Calculated properties

When ordered Sr<sub>0.5</sub>Ca<sub>0.5</sub>P [P-62m, hexagonal] is calculated with diffusion Monte Carlo on cohesion (with LDA's fixed nodes), the DMC atomization energy per atom is 3.72 eV per atom.
We ran diffusion Monte Carlo on cohesion (with LDA's fixed nodes) on α-quartz SiO2 [P3221] and found that its DMC atomization energy per atom is 6.52 eV per atom. When it is measured, the cohesive energy is 6.3861 eV per atom (α-quartz, 0 K).
We ran diffusion Monte Carlo on cohesion (with LDA's fixed nodes) on ordered CaTe<sub>0.8</sub>S<sub>0.2</sub> [Immm, orthorhombic] and found that its DMC atomization energy per atom is 4.17 eV per atom.
We ran diffusion Monte Carlo on cohesion (with LDA's fixed nodes) on Na<sub>4</sub>MgSi<sub>2</sub>Se<sub>6</sub> [C2, monoclinic] and found that its DMC atomization energy per atom is 3.52 eV per atom.